Computed values

Formula, Space group, Case, Functional, Result
Ru4Al3Ga, Im-3m, -, DFT (PBEsol), heat of formation -0.55 eV/atom
GaLi2, "Cmcm, No. 63", +2% uniaxial deformation along [010], hybrid DFT (HSE06), calculated E_g 0.00 eV